Calculated properties

When Li_{Ga} (9-fold site) in Ga₃Co₂Ca (#63) (1 in 12) is calculated with SevenNet-0 (machine-learned potential), the substitutional energy is 0.73 eV.

We ran DFT-HSE06 on Ga_{V} in tetragonal VLaO₄ (#141) (1 in 6) and found that its substitutional energy is 9.18 eV.